Task: estimate the HSE06@PBE result for a sheet of InGaSSe (Cm) (1 layer) (remark: doubtful).
Answer: electron affinity 3.9 eV

Task: estimate the AM05 result for the ZnSiPAs(010) surface (Cc) (11.6 Å thick).
Answer: electron affinity 4.4 eV